| crystal | symmetry | case | method | remark | net spin magnetic moment per cell [μB] | largest local magnetic moment (spin contribution) [μB] |
|---|---|---|---|---|---|---|
| BaO$_{6}$PbZr$_{2}$ | Pmm2, orthorhombic | substitutional aluminum on the lead site (Al$_{\mathrm{Pb}}$), 1 in 4 | DFT (LDA) | doubtful | 0.004 | 0.001 |
| As$_{2}$GeK$_{2}$ | C2/c, monoclinic | substitutional selenium on the arsenic site (Se$_{\mathrm{As}}$), 1 in 12 | DFT (PBE) | - | 0.981 | 0.074 |
| HfTi3O8 | Cm | Nb substituting for Ti (site 1 of 3), 16.7% Nb | DFT (PBEsol) | doubtful | 0.073 | 0.018 |
| Pb2ScTaO6 | Amm2 | neutral Ta-on-Pb antisite, 30-atom cell | BLYP | doubtful | 0.088 | 0.010 |